DFT results

bixbyite In2O3, Al incorporated on the In sublattice paired with Mo incorporated on the In sublattice, charge +2, spin 1/2, on the In site with 6 O at a mean 2.18 Å and the In site with 6 O at a mean 2.19 Å, about C1 symmetry, nucleus: In with 6 O at 2.11 to 2.27 Å, 3.34 Å from the atom with the most spin | DFT-HSE06 (remark: the isotropic part lacks core polarization) | Fermi contact hyperfine parameter a of ¹¹⁵In: 220 MHz | ¹¹⁵In dipolar hyperfine coupling T (A∥ = A_iso + 2T): 4.51 MHz